DFT results

compound & symmetry & case & method & remark & result \\
\hline
Ag$_{3}$Cu$_{3}$Pt$_{2}$ & R-3m, rhombohedral & (1,1) superlattice & EAM (force field) & - & shear modulus (Hill average) 50.12 GPa; Young's modulus (Hill average) 134.3 GPa; Poisson's ratio (Hill average) 0.340; longitudinal speed of sound in a polycrystal 3.980 km/s; transverse speed of sound in a polycrystal 1.959 km/s; elastic Debye temperature 269.3 K \\
NaAgCdSe2 & P3m1 & - & PET-OMAD-S (machine-learned potential) & - & shear modulus (Hill average) 12.96 GPa; Young's modulus (Hill average) 34.55 GPa; elastic constant C11 67.62 GPa; elastic constant C12 36.88 GPa; elastic constant C13 19.18 GPa; elastic constant C33 42.06 GPa \\
ordered Mo$_{0.5}$W$_{0.5}$ & P4/nmm, tetragonal & (4,4) superlattice & GGA-PBEsol & doubtful: differences from other cells or methods may come from unequal k-meshes, smearings or other settings & shear modulus (Hill average) 135.4 GPa; Young's modulus (Hill average) 353.4 GPa \\